{"compound": "Al3Cu2Ba", "space_group": "#191", "system": "nickel replacing copper (NiCu), 1 out of 12", "method": "GGA-PBEsol", "energy of substitution [eV]": -0.2}
{"compound": "Zr3NbC2N2", "space_group": "P-6m2", "system": "Sb substituting for Nb, 1 in 4", "method": "PET-OMAD-S (machine-learned potential)", "energy of substitution [eV]": 6.6}
{"compound": "VNbSb4", "space_group": "#8", "system": "tantalum replacing niobium (Ta(Nb)), 1 out of 6", "method": "GGA-PBEsol", "energy of substitution [eV]": 0.4}
{"compound": "Ta2Co", "space_group": "I4/mcm", "system": "W substituting for Ta, 1 in 16", "method": "r²SCAN", "energy of substitution [eV]": 0.4}
{"compound": "Zr4Bi2Sb", "space_group": "I-42d", "system": "Cd substituting for Sb, 1 in 4", "method": "PET-OMat-S (machine-learned potential)", "energy of substitution [eV]": 1.7}
{"compound": "α′-InAg3", "space_group": "#221", "system": "mercury replacing indium (HgIn), 1 out of 8", "method": "r²SCAN", "energy of substitution [eV]": 0.1}
{"compound": "Mo3NbS4Se4", "space_group": "#25", "system": "tellurium replacing selenium (TeSe) (next to 3 Mo), 1 out of 8", "method": "HSE06+D3(BJ)", "remark": "doubtful: it includes the strain energy of another functional's geometry", "energy of substitution [eV]": 0.6}
{"compound": "SrBa3As", "space_group": "#166", "system": "rubidium replacing barium (RbBa), 1 out of 21", "method": "GGA-PBEsol", "energy of substitution [eV]": 0.8}
{"compound": "Cu3Co3S8", "space_group": "#166", "system": "iron replacing copper (FeCu) (6-fold site), 1 out of 6", "method": "MACE-MPA-0 (machine-learned potential)", "energy of substitution [eV]": -1.4}
{"compound": "PtNi2CuAl4", "space_group": "P4mm", "system": "Ge substituting for Al (next to 6 Al and 8 Ni), 1 in 16", "method": "HSE", "remark": "doubtful: it includes the strain energy of another functional's geometry", "energy of substitution [eV]": 1.0}
{"compound": "Mo3TaSe8", "space_group": "#6", "system": "bismuth replacing molybdenum (BiMo) (site 3 of 3), 1 out of 6", "method": "HSE", "remark": "doubtful: it includes the strain energy of another functional's geometry", "energy of substitution [eV]": 4.3}
{"compound": "Y2Ir2O7", "space_group": "Fd-3m", "system": "S substituting for O (next to 2 Ir), 1 in 28", "method": "SevenNet-0 (machine-learned potential)", "energy of substitution [eV]": 2.8}
{"compound": "Sc3FeSi3", "space_group": "C2/m", "system": "Ni substituting for Fe, 1 in 6", "method": "AM05", "remark": "doubtful: it includes the strain energy of another functional's geometry", "energy of substitution [eV]": -0.4}
{"compound": "Hf4ZrS10", "space_group": "P-3m1", "system": "Sn substituting for Hf (site 2 of 2), 1 in 12", "method": "r2SCAN+rVV10", "energy of substitution [eV]": 4.4}
{"compound": "Cd4Zn4S7Te", "space_group": "Pm", "system": "Al substituting for Zn (site 1 of 4), 1 in 8", "method": "r²SCAN", "energy of substitution [eV]": 0.7}
{"compound": "potassium niobate", "space_group": "#38", "system": "cesium replacing potassium (CsK), 1 out of 6", "method": "r2SCAN+rVV10", "energy of substitution [eV]": 1.3}
{"compound": "Pd2PtMn", "space_group": "#123", "system": "chromium replacing manganese (CrMn), 1 out of 8", "method": "r2SCAN+rVV10", "remark": "doubtful: it includes the strain energy of another functional's geometry", "energy of substitution [eV]": 1.0}
{"compound": "Rh2TaMg", "space_group": "#123", "system": "tungsten replacing tantalum (WTa), 1 out of 8", "method": "r²SCAN", "energy of substitution [eV]": 0.6}
{"compound": "Al3ZnSc2", "space_group": "#166", "system": "hafnium replacing scandium (HfSc), 1 out of 8", "method": "HSE", "energy of substitution [eV]": 0.2}
{"compound": "AlZnSrBa", "space_group": "#160", "system": "potassium replacing strontium (KSr), 1 out of 7", "method": "r²SCAN", "energy of substitution [eV]": 0.8}
{"compound": "ZnCdO2", "space_group": "#8", "system": "indium replacing cadmium (InCd) (site 4 of 4), 1 out of 8", "method": "HSE", "energy of substitution [eV]": -0.5}
{"compound": "Pt4TaY2Ge3", "space_group": "#21", "system": "bismuth replacing germanium (BiGe) (5-fold site), 1 out of 9", "method": "HSE", "energy of substitution [eV]": 1.5}
{"compound": "V3Mo2Pd", "space_group": "P4/mmm", "system": "Nb substituting for V (next to 4 Mo, 4 Pd and 6 V), 1 in 12", "method": "HSE", "remark": "doubtful: it includes the strain energy of another functional's geometry", "energy of substitution [eV]": -0.1}
{"compound": "hafnium disilicide", "space_group": "#15", "system": "scandium replacing hafnium (ScHf), 1 out of 10", "method": "GGA-PBEsol", "energy of substitution [eV]": -0.1}
{"compound": "NiRh2Sc", "space_group": "#123", "system": "iridium replacing rhodium (IrRh), 1 out of 16", "method": "HSE", "remark": "doubtful: it includes the strain energy of another functional's geometry", "energy of substitution [eV]": 0.1}
{"compound": "tungsten diarsenide", "space_group": "#12", "system": "iron replacing tungsten (FeW), 1 out of 12", "method": "GGA-PBEsol", "energy of substitution [eV]": 0.2}
{"compound": "Y2IrNi3Ga4", "space_group": "C222", "system": "Cu substituting for Ni (4-fold site), 1 in 9", "method": "GGA-PBEsol", "energy of substitution [eV]": 0.4}
{"compound": "LiNbO2", "space_group": "P63/mmc", "system": "Na substituting for Nb, 1 in 8", "method": "r2SCAN+rVV10", "energy of substitution [eV]": 3.3}
{"compound": "PtTe", "space_group": "#166", "system": "molybdenum replacing platinum (MoPt), 1 out of 14", "method": "HSE", "remark": "doubtful: it includes the strain energy of another functional's geometry", "energy of substitution [eV]": 1.7}
{"compound": "Zn6ScY", "space_group": "#123", "system": "copper replacing zinc (CuZn) (next to 8 Zn), 1 out of 24", "method": "r²SCAN", "energy of substitution [eV]": 0.0}
{"compound": "Sn5Ge5Si2", "space_group": "Pm", "system": "In substituting for Ge (next to 1 Ge and 3 Sn), 1 in 10", "method": "PET-OMat-S (machine-learned potential)", "energy of substitution [eV]": 0.5}
{"compound": "Ni3CoGe2Si2", "space_group": "#38", "system": "aluminum replacing cobalt (AlCo), 1 out of 4", "method": "GGA-PBEsol", "energy of substitution [eV]": 1.8}